Computed values

Si$_2$H$_6$* dissociation to 2 SiH$_3$* on the Si-terminated (112) surface of tetragonal MoSi$_2$ with 16.9 F adatoms per nm², 1.24 nm² surface supercell by harmonic transition-state theory on RPBE//rev-vdW-DF2 (remark: the surface itself rearranges; the layer rearranges into a higher form than its reference, and a lower one may exist; the layer has a lower arrangement that the search missed; may include a further rebuilding of the surface; only an estimate, as no saddle converged) => log10 of the backward rate constant in s⁻¹ (300 °C, per site at unit coverages) -3.5
the reaction Rh(hfac)* → Rh(CF3C(O)CC(CF3)O)* + H* on Rh(100), hfac: hexafluoroacetylacetonate by harmonic transition-state theory on RPBE//rev-vdW-DF2 (remark: a bond is so stretched that an adsorbate may be little more than its pieces; a ligand is bound by another atom than usual; the barrier may be far too high, as the path may not begin at the reactant's lowest pose) => log10 of the backward rate constant in s⁻¹ (300 °C, per site at unit coverages) 6.6
reaction [CH3][N]1[SiH]2[N]([CH3])[C]12[CH3]* → [CH3][N]1[Si]2[N]([CH3])[C]12[CH3]* + H* on Co(0001) by harmonic transition-state theory on r2SCAN+rVV10//rev-vdW-DF2 (remark: the same calculation in rev-vdW-DF2 missed its lab check on barriers; it probably has a faster way to split) => log10 of the backward rate constant in s⁻¹ (300 °C, per site at unit coverages) 11.0, log10 of the reaction probability per collision from the gas (300 °C) 0.0
dissociation of adsorbed Si$_3$H$_8$ into adsorbed SiH$_3$SiH$_2$SiH$_2$ and H on the Nb-covered, Si-terminated NbSi$_2$(10$\bar{1}$2) surface (16.9 Nb nm⁻²), 1.53 nm² surface supercell by harmonic transition-state theory on r2SCAN+rVV10//rev-vdW-DF2 (remark: the same calculation in rev-vdW-DF2 missed its lab check on clean surfaces' barriers; the surface itself rearranges; the layer rearranges into a lower form than its reference; an adsorbed state may be short-lived; the layer is metastable; no saddle, as the path falls straight to the products; may be too fast, as any rise to the separated fragments isn't counted; a reactant or product has no intact minimum; further bonds break past the saddle) => log10 of the backward rate constant in s⁻¹ (300 °C, per site at unit coverages) -10.6
*CH$_3$CH$_2$I → *CH$_2$CH$_2$I + *H on CH$_2$CHCH$_2$*-precovered Ru(0001), 2.9 CH$_2$CHCH$_2$* nm⁻², 1.02 nm² surface supercell by harmonic transition-state theory on r2SCAN+rVV10//rev-vdW-DF2 (remark: the same calculation in rev-vdW-DF2 missed its lab check on clean surfaces' barriers; an adsorbed state may be short-lived) => log10 of the backward rate constant in s⁻¹ (300 °C, per site at unit coverages) 6.9
reaction CH$_3$C(C)O* → CH$_3$CC* + O* on Si-terminated MnP-type RhSi(011) (axes b < a < c) precovered with 15.2 Si per nm², 1.58 nm² surface supercell by harmonic transition-state theory on r2SCAN+rVV10//rev-vdW-DF2 (remark: the same calculation in rev-vdW-DF2 missed its lab check on clean surfaces' barriers; the barrier may be too high, as the path starts above the reactants' lowest state; the surface itself rearranges) => log10 of the backward rate constant in s⁻¹ (300 °C, per site at unit coverages) -3.7
reaction Ir(CH2CHCH2)(CH2CCH2)* → Ir(CH2CHCH2)* + CH2CCH2* on Si-terminated IrSi(011) (axes b < a < c) precovered with 15.3 Si per nm², 1.57 nm² surface supercell by harmonic transition-state theory on r2SCAN+rVV10//rev-vdW-DF2 (remark: the same calculation in rev-vdW-DF2 missed its lab check on clean surfaces' barriers; the surface itself rearranges; an adsorbed state may be short-lived; the saddle has no imaginary mode on a rigid slab; the layer is metastable; the saddle is mainly another motion than the bond's breaking) => log10 of the backward rate constant in s⁻¹ (300 °C, per site at unit coverages) -15.5
the reaction AlH(CH3)2* → Al(CH3)2* + H* on Al-terminated γ-TiAl(110) precovered with 4.4 N(CH3)2 per nm², 1.37 nm² cell by harmonic transition-state theory on optB88-vdW//rev-vdW-DF2 (remark: the same calculation in rev-vdW-DF2 missed its lab check on clean surfaces' barriers; the layer rearranges into a higher form than its reference, and a lower one may exist) => log10 of the backward rate constant in s⁻¹ (300 °C, per site at unit coverages) 5.4, log10 of the reaction probability per collision from the gas (300 °C, if the layer doesn't block it) 0.0
the reaction Ir(C2H4)2(Cp)* → Ir(cyclo[CCHCHCHCH])(C2H4)2* + H* on Ir(100) by harmonic transition-state theory on rev-vdW-DF2 (remark: this method missed its lab check on barriers; an adsorbate's ring lies on the surface, and has nearly left its metal) => log10 of the backward rate constant in s⁻¹ (300 °C, per site at unit coverages) -22.3
the reaction Al(EtCp)Cl2* → AlCl2* + (EtCp)* on Al-terminated NiAl(100) by harmonic transition-state theory on optB88-vdW//rev-vdW-DF2 (remark: the same calculation in rev-vdW-DF2 missed its lab check on barriers) => log10 of the backward rate constant in s⁻¹ (300 °C, per site at unit coverages) 7.8, log10 of the reaction probability per collision from the gas (300 °C) 0.0